Computed values

At the PBEsol level, CrMn8 in I4/mmm, #139 (on the lattice of CrNi8) shows a density of states within about 0.2 eV of the Fermi level of 1.334 states/eV per atom. At the WC level, Co3Pu in R-3m, #166 (+1.5% biaxial strain in the (0001) plane) (remark: doubtful) shows a density of states within about 0.4 eV of the Fermi level of 2.030 states/eV per atom, a spin polarisation near the Fermi level of 72.47 % and a largest spin moment on one atom of 4.718 μB.